Calculated properties

r²SCAN run on hexagonal Hf₂V₃Zn (P6₃/mmc) finished: net moment = 0.09 μB per atom
r²SCAN run on PbIF (Pnma) finished: net moment = 0.00 μB per atom
r²SCAN run on Y3In (P63/mmc) finished: net moment = 0.46 μB per atom
r²SCAN run on antiperovskite La₃NSn finished: net moment = 0.00 μB per atom
r²SCAN run on orthorhombic IrZr₂ (Pnma) finished: net moment = 0.00 μB per atom
PBE run on rhombohedral EuK₄Si₂Te₆ (R3) finished: net moment = 0.54 μB per atom
r²SCAN run on tetragonal BH₄KO₄ (I4₁/a) finished: net moment = 0.00 μB per atom
r2SCAN+U run on cubic ordered W₀.₅Mo₀.₅F₃ (Fm3̄m) finished: net moment = 0.00 μB per atom
PBEsol run on cubic AlNbV₂ (Fm3̄m) finished: net moment = 0.00 μB per atom
r2SCAN+rVV10 run on KNaPtTe2 (C2/m) finished: net moment = 0.00 μB per atom
HSE06 run on hexagonal CuNaSe (P6₃/mmc) finished: net moment = 0.00 μB per atom
r2SCAN+U run on Ni12Fe11TiO32 (R32) (remark: the magnetic order is undecided) finished: net moment = 0.11 μB per atom